Computed values

gaseous (1,3-cyclohexadiene)(methylcyclopentadienyl)iridium (Ir(MeCp)(chd)), C atom (bonded to H, 2 C and Ir; C-C 1.44 to 1.52 Å, C-Ir 2.13 Å; one of 2 alike), free molecule by HSE06 ΔSCF on r2SCAN+rVV10 geometries (remark: its lab check passed, but lacked some of these elements) -> core-level C 1s binding energy (from the vacuum level, calibrated to one measured line) 289.50 eV, core-level C 1s binding-energy shift (relative to C bonded to 4 H in gaseous CH4) -1.34 eV
gas-phase reaction Al(MeCp)(CH3)2 → AlH(CH3)2 + cyclo[C(CH2)CHCHCHCH] by transition-state theory on r2SCAN-D4//PBE0-D3(BJ) with Lindemann falloff (remark: the same calculation in ωB97M-V missed its lab check on main-group rates; the saddle lies below the separated products; a bond opens before this saddle, over an unknown barrier) -> log10 of an upper bound on the rate constant in s⁻¹ (300 °C, in 100 Pa of N2) -2.6
amorphous Al2O3 with 7.2 OH/nm², reaction WF6 → WF5* + F* at a full inhibitor layer of acetic acid (bound by AcOH + OH* → C2H3O2* + H2O; 5.4 per nm²), less one molecule per cell,, surface cell area 1.11 nm² by r2SCAN+rVV10 (remark: a surface atom is drawn up, over an unknown barrier; one patch of a glass that a learned potential made; the reference layer relaxed to a lower form; the slab has a lower form) -> Bader charge of the reacting O atom at the transition state -1.14 e, Bader charge of the reacting Al atom at the transition state 2.60 e, Bader charge of the reacting W atom at the transition state 3.43 e, Bader charge of the reacting F atom at the transition state -0.86 e
coherent epitaxial Rh film on W(110) by rev-vdW-DF2 (remark: the same calculation in r2SCAN+rVV10 missed its lab check on wetting) -> energy per atom to add monolayer 1 from the unstrained bulk metal (negative if it wets) -0.78 eV, energy per atom to add monolayer 2 from the unstrained bulk metal 0.52 eV, energy per atom to add monolayer 3 from the unstrained bulk metal 0.17 eV, change in surface energy from the first monolayer, against the bulk metal -1.76 J/m², binding energy per atom of the first monolayer against free atoms (positive if bound) 6.89 eV, energy per atom to bury the first monolayer under the substrate's top layer 0.87 eV
InGaZnO4 (amorphous, low density, 5.24 g/cm³), O atom (bonded to 3 In at 2.04 to 2.11 Å), melt-quench model no. 4, without defects by r2SCAN with semicore states (remark: such values missed their lab check; a learned potential made the glass) -> quadrupole coupling C_Q of ¹⁷O 5.07 MHz
cleavage of the Si-N bond in Si(NH2)3-NHSiF3 (a Si3N4 model cluster) by aqueous F⁻, associative pathway, 3 additional explicit waters, etchant concentration 1 mol/L by ωB97M-V/C-PCM//B3LYP-D4 (remark: this method missed its lab check; ωB97M-V's Si-N barriers are far below those from measured etch rates) -> Gibbs energy barrier at 25 °C (largest rise from the reactants or any minimum reached first) 79.1 kJ/mol, log10 of the Eyring rate per bond in s⁻¹ (25 °C, 1 mol/L of etchant) -1.1
aluminum nitride (AlN), As(Al), dopant-favourable growth limit, (Δμ_As, Δμ_Al) = (0, -2.23) eV with respect to the elements by r2SCAN with HSE06 band edges (remark: not checked against measurements) -> formation energy with Fermi level at valence band top (charge +2) -2.06 eV, formation energy with Fermi level at valence band top (charge +1) 1.37 eV, formation energy with Fermi level at valence band top (charge 0) 4.47 eV, formation energy with Fermi level at valence band top (charge -1) 9.09 eV, formation energy with Fermi level at valence band top (charge -2) 13.72 eV, formation energy with Fermi level in mid gap 3.53 eV
NF3 adsorbed on dried amorphous SiO2, with strained, exposed Si and 1.4 free OH per nm², coverage 0.69 per nm², intact by ωB97M-V//r2SCAN+rVV10 (remark: the same calculation in r2SCAN+rVV10 missed its lab check; one small patch, and a learned potential made the glass; the surface is metastable, as it has a lower form; at best metastable, as a reacted form is lower in r2SCAN+rVV10) -> adsorption energy (negative if bound) -0.34 eV